DFT results

1. monoclinic KReO₄ (potassium perrhenate) (C2/m, #12): r²SCAN net moment 0.0 μB/atom
2. AlTaWO7 (R3m): r²SCAN net moment 0.0 μB/atom
3. Sb4Te2Se (R-3m): r2SCAN+rVV10 net moment 0.0 μB/atom
4. K2PtBr4 (P4/mmm): r2SCAN+rVV10 net moment 0.0 μB/atom
5. monoclinic VO₂F (vanadium dioxyfluoride) (P2₁, #4): r2SCAN+rVV10 net moment 0.0 μB/atom
6. rhombohedral Ge7 Sb2 Se10 (R-3m, #166): r2SCAN+rVV10 net moment 0.0 μB/atom
7. cubic HfS₂ (hafnium disulfide) (Pa-3, #205): r2SCAN+rVV10 net moment 0.0 μB/atom
8. Sn2(BF4)F3 (C2/c): r²SCAN net moment 0.0 μB/atom
9. hexagonal Hf1 Sb1 (P6₃/mmc, #194): r²SCAN net moment 0.0 μB/atom
10. orthorhombic Ge1 P4 Si5 (Imm2, #44): r²SCAN net moment 0.0 μB/atom
11. hexagonal H2 Pd1 Rb1 Tl1 (P-6m2, #187): r2SCAN+rVV10 net moment 0.0 μB/atom
12. hexagonal Li1 Nb1 Pd6 (P6₃/mmc, #194): r²SCAN net moment 0.0 μB/atom
13. rhombohedral Bi2 Br1 Te1 (R-3m, #166): rev-vdW-DF2 net moment 0.0 μB/atom
14. Cu3VO4 (Cm): r²SCAN net moment 0.0 μB/atom
15. hexagonal Cd2 Cu1 Mg3 Sr3 (P-62m, #189): r²SCAN net moment 0.0 μB/atom
16. Nd3Y(BO3)4 (Pm): r²SCAN (remark: 4f moments left out) net moment 0.0 μB/atom
17. orthorhombic Ca1 K1 S4 Ta1 (Pnma, #62): r2SCAN+rVV10 net moment 0.0 μB/atom
18. orthorhombic Al1 As2 Cu1 Na2 (Ibam, #72): r²SCAN net moment 0.0 μB/atom
19. trigonal Ga5 O14 Pb1 Sm3 (P3, #143): r²SCAN (remark: 4f moments left out) net moment 0.0 μB/atom
20. KMgCl3 (P4/mbm): r²SCAN net moment 0.0 μB/atom
21. tetragonal Ba1 N4 Sr1 Ti2 (P4mm, #99): r²SCAN net moment 0.0 μB/atom
22. triclinic Cl2 Hf2 O11 Te4 (P-1, #2): r2SCAN+rVV10 net moment 0.0 μB/atom
23. tetragonal Hf2 S1 Se1 Si2 (P4mm, #99): r²SCAN net moment 0.0 μB/atom
24. orthorhombic F3 I1 Sn2 (C222₁, #20): r²SCAN net moment 0.0 μB/atom